Crystal & Space group & Functional & Remark & Result \\
\hline
VRhPd6 & P4/mmm & SevenNet-l3i5 (machine-learned potential) & - & shear modulus (Hill average) 57.52 GPa; Young's modulus (Hill average) 155.4 GPa; elastic constant C11 272.7 GPa; elastic constant C12 95.82 GPa; elastic constant C13 151.6 GPa; elastic constant C33 216.9 GPa \\
Ti3Pd4 & I4/mmm & PET-OMat-S (machine-learned potential) & doubtful: the cell is unstable against strain in DFT & shear modulus (Hill average) 46.33 GPa; Young's modulus (Hill average) 125.7 GPa; elastic constant C11 172.6 GPa; elastic constant C12 143.9 GPa; elastic constant C13 119.7 GPa; elastic constant C33 198.6 GPa \\
FeSeO & P2$_{1}$/c & PET-OMat-S (machine-learned potential) & - & shear modulus (Hill average) 29.00 GPa; Young's modulus (Hill average) 76.36 GPa; Poisson's ratio (Hill average) 0.317; longitudinal speed of sound in a polycrystal 4.533 km/s; transverse speed of sound in a polycrystal 2.348 km/s; elastic Debye temperature 311.4 K \\
TaCoSi & F$\bar{4}$3m & SevenNet-l3i5 (machine-learned potential) & - & shear modulus (Hill average) 32.03 GPa; Young's modulus (Hill average) 90.51 GPa; elastic constant C11 226.9 GPa; elastic constant C12 146.5 GPa; elastic constant C44 27.50 GPa; Poisson's ratio (Hill average) 0.413 \\
Ca$_{2}$SiSe$_{4}$ & Cmmm & PBEsol & - & shear modulus (Hill average) 26.12 GPa; Young's modulus (Hill average) 65.16 GPa; Poisson's ratio (Hill average) 0.247; longitudinal speed of sound in a polycrystal 4.533 km/s; transverse speed of sound in a polycrystal 2.626 km/s; elastic Debye temperature 290.8 K \\
Ti$_{2}$RuSi$_{2}$ & P4/mbm & PET-OMAD-S (machine-learned potential) & - & shear modulus (Hill average) 92.44 GPa; Young's modulus (Hill average) 234.0 GPa; elastic constant C11 295.9 GPa; elastic constant C12 133.7 GPa; elastic constant C13 118.5 GPa; elastic constant C33 200.7 GPa \\
ordered Mg$_{0.5}$Cd$_{0.5}$ & R$\bar{3}$m & MACE-MPA-0 (machine-learned potential) & - & shear modulus (Hill average) 10.81 GPa; Young's modulus (Hill average) 29.42 GPa; energy relative to the Pmma structure 41.24 meV/atom; Poisson's ratio (Hill average) 0.361; longitudinal speed of sound in a polycrystal 3.148 km/s; transverse speed of sound in a polycrystal 1.467 km/s \\
RbLiAg2Se2 & C2/m & PET-OMat-S (machine-learned potential) & - & shear modulus (Hill average) 5.93 GPa; Young's modulus (Hill average) 14.84 GPa; Poisson's ratio (Hill average) 0.252; longitudinal speed of sound in a polycrystal 2.157 km/s; transverse speed of sound in a polycrystal 1.242 km/s; elastic Debye temperature 127.3 K \\
BiAsTe$_{3}$ & C2/m & rVV10 & - & shear modulus (Hill average) 18.45 GPa; Young's modulus (Hill average) 46.88 GPa; Poisson's ratio (Hill average) 0.271 \\
KInCl$_{3}$ & R3 & PET-MAD-S 1.6+D3(BJ) (machine-learned potential) & - & shear modulus (Hill average) 6.17 GPa; Young's modulus (Hill average) 16.75 GPa; elastic constant C11 32.58 GPa; elastic constant C12 21.29 GPa; elastic constant C13 15.50 GPa; elastic constant C33 19.24 GPa \\
Ta$_{3}$TiC$_{2}$Ge$_{2}$ & P3m1 & PET-OMat-S (machine-learned potential) & - & shear modulus (Hill average) 106.2 GPa; Young's modulus (Hill average) 268.8 GPa; elastic constant C11 290.9 GPa; elastic constant C12 115.8 GPa; elastic constant C13 146.4 GPa; elastic constant C33 324.8 GPa \\
Ta$_{5}$Nb$_{2}$ & I4/mmm & PET-OMAD-S (machine-learned potential) & - & shear modulus (Hill average) 23.10 GPa; Young's modulus (Hill average) 66.26 GPa; elastic constant C11 197.7 GPa; elastic constant C12 151.6 GPa; elastic constant C13 152.3 GPa; elastic constant C33 199.7 GPa \\